{"formula": "gas-phase reaction Pb(NH2)2 → Pb(NH2) + NH2", "xc": "PBE0-D3(BJ)", "R(Pb-N_LG) in the reactant, LG = leaving group [Å]": 2.120, "overall Wiberg-Mayer bond order between the leaving ligand and the rest of the complex": 1.02, "reciprocal of the compliance constant of the bond that breaks [N/m]": 211, "total Bader charge of the departing ligand in the reactant complex [e]": -0.53, "electronic bond dissociation energy without fragment relaxation [kJ mol⁻¹]": 288}